Calculated properties

At the r2SCAN+rVV10 level, the reaction O-H* + O-SiH2Cl* → (O)2SiH2* + HCl (later ligand exchange; following O-H* + SiH2Cl2 → O-SiH2Cl* + HCl; the grafted Si is bonded to one O of the surface) on 2×1-reconstructed Si(100) with OH and H sharing each dimer and no alternation of the OH side along the row (in-plane supercell area 1.18 nm²) shows a zero-point correction to the activation barrier of -0.01 eV and a zero-point correction to the reaction energy (to the separated products) of -0.11 eV.

According to r2SCAN+rVV10, the reaction O-Hf(NEtMe)3* + Me2NNH2 → O-Hf(NEtMe)2(NHNMe2)* + HNEtMe (co-reactant's ligand exchange; following O-H* + Hf(NEtMe)4 → O-Hf(NEtMe)3* + HNEtMe; the grafted Hf is bonded to one O and one OH of the surface) on low-cristobalite SiO2(101) with 4.9 single silanol groups per square nanometre (in-plane supercell area 1.63 nm²) has a zero-point correction to the activation barrier (from the adsorbed state) of -0.03 eV, a zero-point correction to the transition-state energy (relative to the separated reactants) of 0.01 eV, a zero-point correction to the adsorption energy before reaction of 0.04 eV and a zero-point correction to the reaction energy (from the separated reactants to the separated products) of 0.05 eV.